At the DFT (r2SCAN) level, tetragonal Ga5Mn (I4/mcm) shows a relative change in magnetic moment per unit volumetric strain, (dM/M)/(dV/V) of 1.25 and a modulus of hydrostatic compression of 66.0 GPa.
According to DFT (r2SCAN), tetragonal ordered Y3Mg0.5Zn0.5 (I4/mmm) has a relative change in magnetic moment per unit volumetric strain, (dM/M)/(dV/V) of 0.29 and a modulus of hydrostatic compression of 43.6 GPa.
According to r2SCAN+rVV10, 3R-NbSe2 has a relative change in magnetic moment per unit volumetric strain, (dM/M)/(dV/V) of 1.05 and a modulus of hydrostatic compression of 35.2 GPa. Measurements on NbSe2 (P63/mmc) find a bulk modulus of 41 GPa.
At the DFT (r2SCAN) level, orthorhombic AuY3 (Pnma) shows a relative change in magnetic moment per unit volumetric strain, (dM/M)/(dV/V) of 2.03 and a modulus of hydrostatic compression of 51.2 GPa.
At the DFT (r2SCAN) level, tetragonal Mn2LaC2 (I4/mmm) shows a relative change in magnetic moment per unit volumetric strain, (dM/M)/(dV/V) of 1.31 and a modulus of hydrostatic compression of 141 GPa.
According to DFT (r2SCAN), tetragonal InMn7N2 (P4/mmm) has a relative change in magnetic moment per unit volumetric strain, (dM/M)/(dV/V) of 0.75 and a modulus of hydrostatic compression of 107 GPa.
At the DFT (r2SCAN) level, orthorhombic Ga8Co2Mn (Cmmm) shows a relative change in magnetic moment per unit volumetric strain, (dM/M)/(dV/V) of 1.71 and a modulus of hydrostatic compression of 88.3 GPa.
At the r2SCAN+rVV10 level, trigonal V5S8 (P312) shows a relative change in magnetic moment per unit volumetric strain, (dM/M)/(dV/V) of 4.93 and a modulus of hydrostatic compression of 64.5 GPa.